DFT results

Crystal, System, Functional, Remark, Result
O_i close to the Ge(001)–HfO2 boundary, "0.5 Å into the Ge from interface 1, the upper (001) face of Ge against HfO2, bonded to 2 Ge at charge +2, bonded to 1 Ge + 1 Hf at charge -2, Fermi level at the VBM of Ge, against O2 molecules", HISS, one site in one model; the defect moves or rebonds away from this site; its depth differs with its charge; not checked against measurements, formation energy (charge -1) -1.31 eV; formation energy (charge -2) -0.83 eV
p(2×2)-O on Ir(111) at a quarter monolayer in fcc hollows, "band of the Ir-H stretch of IrH bonded to 9 Ir (one mode per cell) at the reacting site after the step Pt(MeCp)Me3 → C9H15Pt* + H* (Pt(MeCp)Me3 dissociates at a C-H bond of the ring's methyl), supercell cross-section 1.0 nm²", PBEsol, such values missed their lab check in r2SCAN+rVV10; the product may have lower forms, harmonic wavenumber 2173 cm-1
diamond cubic Si, "complex formed by boron at a substitutional site and selenium at a substitutional site, most favourable atomic arrangement for each defect charge", r2SCAN, -, lowest principal value of the elastic dipole (positive if it expands the crystal) (charge 0) -7.8 eV; middle principal value of the elastic dipole (positive if it expands the crystal) (charge 0) -7.8 eV; highest principal value of the elastic dipole (positive if it expands the crystal) (charge 0) -3.9 eV
"In-Ga-Zn oxide (amorphous, 3:2:1 metal atomic ratio)", "O atom (bonded to 1 In, 1 Ga and 1 Zn; 3.17 Å from the defect) at an O vacancy (charge 0; the missing O was bonded to 1 In, 1 Ga and 1 Zn; nearest metals Zn at 1.5 Å, Ga at 1.7 Å, In at 2.5 Å, In at 3.1 Å and Ga at 3.4 Å)", LAK on r2SCAN geometries, such values missed their lab check; a learned potential made the glass, quadrupole coupling C_Q of ¹⁷O 4.44 MHz